Simulation summary

tungsten molybdenum selenide WMoSe$_4$, 2D slab, +0.8% in-plane biaxial strain by HSE06@PBE -> ionization potential 5.39 eV
zirconium titanium nitride ZrTi$_2$N$_3$ (Immm), +1% (010) biaxial strain by DFT-PBE -> density of states N(E) averaged over approximately E$_F$ ± 0.2 eV 0.433 states/eV per atom, total energy per atom referenced to zero strain 3.613 meV atom⁻¹, average in-plane stress (tensile positive) 5.437 GPa